DFT results

| Crystal | Symmetry | Case | Theory | Result |
|---|---|---|---|---|
| KAl3SnP4 | R3m, #160 | - | DFT-HSE06 | theoretical E_gap 1.58 eV |
| Mo2O3 (molybdenum sesquioxide) | Ia-3, #206 | (111) facet | r2SCAN+U | ionization potential (IP) 4.63 eV |